Formula  Space group  Functional  Heat of formation [eV per atom]
TiSnSb  Fddd  PBEsol  -0.40
TlSr23Zr4O32  Cmmm  r²SCAN0  -3.08
TiNb2C  C2/m  r²SCAN  -0.35
MgInGaTe4  I-4  r²SCAN+rVV10  -0.59
Mn2Pd6Cu  P42/mnm  r²SCAN  -0.34
Hf3NiGe3  C2/m  r²SCAN  -0.74
Hf4N3  R3m  OFR2  -1.63
LaNi4O(AsO3)(AsO4)2  P1  r²SCAN  -1.52